{"formula": "melt-quenched amorphous GeSiS (atomic ratio Ge:Si:S = 37:10:53)", "xc": "HSE", "remark": "a learned potential made the glass", "calculated bandgap energy with band tails omitted [eV]": 2.489}
{"formula": "melt-quenched amorphous AsSe (atomic ratio As:Se = 51:49)", "xc": "HSE", "remark": "a learned potential made the glass", "calculated bandgap energy with band tails omitted [eV]": 2.086}
{"formula": "melt-quenched amorphous SiSbTeSe (atomic ratio Si:Sb:Te:Se = 8:22:46.9:23.1)", "xc": "HSE", "remark": "a learned potential made the glass", "calculated bandgap energy with band tails omitted [eV]": 1.533}
{"formula": "melt-quenched amorphous GeAsSe (atomic ratio Ge:As:Se = 36:14:50)", "xc": "HSE", "remark": "a learned potential made the glass", "calculated bandgap energy with band tails omitted [eV]": 1.907}